DFT results

InAlSe2 (C2/c, No. 15); r²SCAN+rVV10; bulk modulus K 25 GPa